Simulation summary

compound & symmetry & case & functional & substitution energy [eV] \\
\hline
AlInN2 & Cm & As substituting for N (site 4 of 4), 1 in 16 & DFT (PBE) & 2.63 \\